Computed values

InCrF4 (C2/c, monoclinic), at a temperature of 300 K; r2SCAN+U; intragrain lattice thermal conductivity along a for a grain size of 100 nm 0.77 W/(m K); single-grain lattice thermal conductivity κ_l (b axis, 100 nm grain) 1.8 W/(m K); single-grain lattice thermal conductivity κ_l (c axis, 100 nm grain) 2.2 W/(m K)
BaSn5 (P6/mmm, hexagonal); PBEsol + SOC; a-axis plasma energy 7.1 eV; ħω_p,c 3.2 eV
AgGaAl4S8 (P-42m, tetragonal), at a temperature of 600 K; r2SCAN; frequency at 50% cumulative lattice thermal conductivity 92 1/cm; frequency at 90% cumulative lattice thermal conductivity 308 1/cm
K3Na2LiTeO6 (Cc, monoclinic); r2SCAN (remark: signs depend on the cell's orientation); piezoelectric modulus d31 -1.1 pC/N; piezoelectric modulus d32 -4.5 pC/N; piezoelectric modulus d33 8.5 pC/N; piezoelectric modulus d35 -2.8 pC/N
NdAlGe2O7 (P2_1/c, monoclinic), at a temperature of 300 K; r2SCAN; heat-carrier mean free path (median) 66 nm; median group velocity of heat-carrying phonons 3.3 km s⁻¹; median lifetime of heat-carrying phonons 14 ps
MgS (R3m), at 300 K; r2SCAN; frequency at 50% cumulative lattice thermal conductivity 93 1/cm; frequency at 90% cumulative lattice thermal conductivity 171 1/cm
SrMnO2I (Cmcm, orthorhombic), at a temperature of 300 K; r2SCAN+U; percentage ratio of third-order to harmonic forces under classical thermal sampling 16; 4ph percentage of the scattering rate of heat-carrying modes 10; percentage contribution of tunneling to thermal conductivity 4
Sr2ZnGe2O7 melilite; r2SCAN; clamped-ion dielectric permittivity ε(∞) 3.06; ε_ionic 6.15; refractive index 1.75; n_max − n_min 0.001; reflectance in the transparent region below the gap 0.074; electronic polarisability 17.2 Å³ per formula unit